| Compound | Symmetry | System | Functional | Remark | Result |
|---|---|---|---|---|---|
| Ru | P63/mmc, No. 194 | unsupported 1.41-nm-thick nanosheet with (10-10) faces, made, 12 atomic layers, both faces Ru-terminated and cut 0.78 Å above the next layer, 300 K, current along [0001] | RPBE on rescaled r²SCAN geometries | not checked against measurements; functionals differ widely on its moments | G_ball/W (ΔEF = -0.2 eV) 19.0 G₀/nm; G_ball/W (ΔEF = -0.1 eV) 19.8 G₀/nm; G_ball/W (ΔEF = +0.1 eV) 19.8 G₀/nm; G_ball/W (ΔEF = +0.2 eV) 21.5 G₀/nm |
| amorphous In-Ga-Zn oxide (In:Ga:Zn = 2:1:3) | - | O atom (bonded to 1 In, 1 Ga and 2 Zn at 1.89 to 2.25 Å), defect-free, quenched sample 1 | HSE06 on r²SCAN geometries | such values missed their lab check; a learned potential made the glass | ¹⁷O quadrupolar coupling constant C_Q 3.41 MHz |
| SiMe3(NHSiMe3) adsorbed on bare Si0.5Ge0.5(100), with buckled dimers (p(2×2)) | - | coverage 0.82 per nm², intact | ωB97M-V//r²SCAN+rVV10 | the same calculation in r2SCAN+rVV10 missed its lab check; one random arrangement of the alloy | binding energy to the surface (negative if bound) -1.26 eV |
| (1,5-cyclooctadiene)(ethylcyclopentadienyl)iridium adsorbed on α-cristobalite SiO2(101) with 4.9 single silanols per nm² | - | coverage 0.61 per nm², intact | r²SCAN+rVV10 | - | net Bader charge of the adsorbate 0.08 e; adsorbate-induced shift of the vacuum level -0.55 eV |